Calculated properties

AlB7N8 (Cmm2, orthorhombic), uniaxial strain ∥ [100]: -0.5% by PBE+D3(BJ) (remark: doubtful) -> conduction-band effective mass 0.79 m_0